{"compound": "GaCu3Sr4", "space_group": "Pmm2, #25", "method": "r2SCAN meta-GGA", "minimum Cu–Cu interatomic distance [Å]": 2.49, "shortest Cu–Ga distance [Å]": 2.49, "shortest Sr–Cu distance [Å]": 3.12, "shortest Sr–Ga distance [Å]": 3.20}
{"compound": "KLi2VCl6", "space_group": "R-3", "method": "r2SCAN+U+rVV10", "Bader partial charge averaged over K sites [e]": 0.88, "Bader partial charge averaged over Li sites [e]": 0.91, "Bader partial charge averaged over V sites [e]": 1.80, "Bader partial charge averaged over Cl sites [e]": -0.75}
{"compound": "C8H9NO3", "space_group": "P21", "method": "r2SCAN+rVV10", "n(N 2p) per atom summed over filled states": 3.5, "mean energy of the filled nitrogen 2p states measured from the valence band edge [eV]": -3.62}
{"compound": "Cs2NpBr2Cl4", "space_group": "I4/mmm", "method": "r2SCAN+U", "abs(C_Q) for Br [MHz]": 60.7, "highest ν_NQR(Br) [MHz]": 30.3, "zz component of the Cl electric-field-gradient tensor in its principal axis system [×10²¹ V/m²]": 3.17, "quadrupole asymmetry parameter for chlorine": 0.01, "abs(C_Q) for Cl [MHz]": 6.26, "highest ν_NQR(Cl) [MHz]": 3.13}